{"formula": "monoclinic ZrO2", "sg": "P21/c", "case": "La on Zr's site next to a vacancy of O, charge -2, spin 1/2, on the O site with 3 Zr at a mean 2.09 Å, about C1 symmetry, nucleus: Zr with 6 O at 2.05 to 2.35 Å, 3.31 Å from the atom with the most spin", "xc": "PBEsol on HSE06 geometries", "remark": "hardly checked against measurements for such a metal; much of the isotropic part may be the PAW potential's error; the isotropic part is numerically unsure by about 3 MHz; the orbital term is left out, and may be large; the isotropic part lacks core polarization", "isotropic ⁹¹Zr hyperfine coupling a [MHz]": -6.26}